Computed values

- ZrTiO4 (Pmn21), -1% biaxial strain in the (001) plane: PBE strain energy per atom 1.081 meV per atom, average in-plane stress (tensile positive) -0.900 GPa
- Al3P2As (P3m1), +0.8% biaxial strain in the (0001) plane: GFN1-xTB (tight binding) strain energy per atom 1.229 meV per atom, average in-plane stress (tensile positive) 1.119 GPa
- tetragonal NbFeSn2O6 (P4/mmm, no. 123): PBEsol formation energy per atom -1.71 eV per atom
- simple cubic Bi (Pm-3m, no. 221): r²SCAN density of states N(E) averaged over approximately E_F ± 0.4 eV 0.607 states/eV per atom
- rhombohedral WHf4C5 (R-3m, no. 166), uniaxial strain ε = +2.4% along [0001]: PBEsol lattice parameter a 3.195 Å, c-axis lattice parameter 40.36 Å, calculated density 13.37 g/cm³, mean nearest-neighbour distance 2.267 Å, shortest C–neighbor distance in the first coordination shell 2.216 Å, maximum distance from C to its first-shell neighbors 2.314 Å
- tetragonal In4CuNi (I422, no. 97): PET-OMat-S (machine-learned potential) lowest zone-center optical phonon frequency (negative if imaginary) 71.62 cm^-1
- BiSbTe3, 2D sheet, isotropic in-plane strain of -0.5%: PBEsol mean nearest-neighbour distance 3.035 Å, thickness t measured between outermost atomic centres 7.470 Å, shortest Bi–neighbor distance in the first coordination shell 3.031 Å, maximum distance from Bi to its first-shell neighbors 3.221 Å
- HfSSe (P3m1), +1% biaxial strain in the (0001) plane: GW (G0W0@PBE) calculated energy band gap 1.47 eV